DFT results

compound	theory	remark	ΔE_seg (reference: most stable solute site in bulk Mo, negative = segregation favored) [eV]
grain boundary diffusion of W in bcc Mo along the Σ3(112)[1-10] symmetric tilt boundary	RPBE	the same calculation in r2SCAN missed its lab check	0.00